* YNbO4 (#13), (001)-oriented surface, 5.3 Å film: DFT (PBE) (remark: doubtful: it includes the strain energy of another functional's geometry) surface energy σ 0.7 J/m^2
* Ni, (001)-oriented surface, 8.8 Å film: PET-OMat-S (machine-learned potential) surface energy σ 2.4 J/m^2; vs observed: Ni (Fm-3m): mean surface energy = 1.86 J/m²
* GaAlPSb (R3m), (11-20) surface, 8.2 Å film: PET-MAD-S 1.6 (machine-learned potential) surface energy σ 0.6 J/m^2
* LaAgO2 (#166), (11-20)-oriented surface, 7.6 Å film: SevenNet-l3i5 (machine-learned potential) surface energy σ 0.6 J/m^2
* B1 HfN, (001)-oriented surface, 11.3 Å film: DFT (PBE) surface energy σ 1.5 J/m^2
* ScIn2N3 (#36), (100)-oriented surface, 16.0 Å film: PET-OMat-S (machine-learned potential) surface energy σ 1.3 J/m^2
* C3Si5 (R3m), (11-20) surface, 6.4 Å film: non-SCC DFTB (tight binding) surface energy σ 1.3 J/m^2
* Ba2Si3Ge (#44), (010)-oriented surface, 4.7 Å film: SevenNet-l3i5 (machine-learned potential) surface energy σ 0.4 J/m^2
* IrPd (#166), (11-20)-oriented surface, 9.5 Å film: PET-OMat-S (machine-learned potential) surface energy σ 2.1 J/m^2
* TiCoCuAl (#25), (110)-oriented surface, 8.7 Å film: EAM (force field) surface energy σ 1.4 J/m^2
* hcp Pb, (0001)-oriented surface, 14.6 Å film: PET-OMat-S (machine-learned potential) surface energy σ 0.3 J/m^2; vs observed: Pb (Fm-3m): mean surface energy = 0.56 J/m² (generally measured just below the melting point)
* YScN2 (#12), (010)-oriented surface, 6.6 Å film: DFT (PBEsol) surface energy σ 2.3 J/m^2
* CoAl (#166), (11-20)-oriented surface, 5.4 Å film: DFT (PBE) surface energy σ 1.8 J/m^2
* monoclinic WP2, (110)-oriented surface, 11.6 Å film: DFT (PBEsol) surface energy σ 1.6 J/m^2
* TiNbC2 (R-3m), (11-20) surface, 6.2 Å film: DFT (PBEsol) surface energy σ 3.7 J/m^2
* AuO2 (I41/amd), (001) surface, 7.1 Å film: DFT (r2SCAN) (remark: doubtful: it includes the strain energy of another functional's geometry) surface energy σ 1.5 J/m^2